DFT results

cyclo[CCCCHCH] on O-covered Ru(10$\bar{1}$5), θ(O) = 8.9 nm⁻², simulation cell of 1.35 nm² in the surface plane
functional: rev-vdW-DF2
remark: the layer rearranges into a higher form than its reference, and a lower one may exist; the search may have missed a lower arrangement of the layer
total net Bader charge summed over the adsorbate atoms: -0.65 e
adsorption-induced work function change: -0.50 eV
highest-frequency harmonic mode of the adsorbate: 3126 cm^-1

SiH2I2 adsorbed on Ru/Si-terminated CsCl-type RuSi(110) precovered with 12.3 O per nm², 0.97 nm² cell
functional: rev-vdW-DF2
remark: the surface itself rearranges; the layer rearranges into a lower form than its reference; it may split as it lands; the search may have missed a lower arrangement of the layer; may include a further rebuilding of the surface
total net Bader charge summed over the adsorbate atoms: 0.05 e
adsorption-induced work function change: -0.15 eV
highest-frequency harmonic mode of the adsorbate: 2190 cm^-1